First-principles data

ferrite (iron), under biaxial strain of +3% in the (001) plane by MEAM (force field) → strain-induced change in total energy 14.49 meV atom⁻¹, average of the two in-plane principal stresses (tension taken as positive) 6.460 GPa
ε-tantalum mononitride [P6̄2m, hexagonal], uniaxial [0001] strain of +1.6% by MACE-MPA-0 (machine-learned potential) → strain-induced change in total energy 3.149 meV atom⁻¹, σ (uniaxial, tension positive) 5.604 GPa
ordered Hf₀.₅Ti₀.₅Se₂ [Cmmm, orthorhombic], uniaxial ε_[100] = +4.5%, ε_⊥ = 0 by r²SCAN → strain-induced change in total energy 22.01 meV atom⁻¹, σ (uniaxial, tension positive) 6.098 GPa
W₄Ag₃ [Fmm2, orthorhombic], uniaxial [001] strain of -3% by SevenNet-l3i5 (machine-learned potential) → strain-induced change in total energy 10.27 meV atom⁻¹, σ (uniaxial, tension positive) -6.213 GPa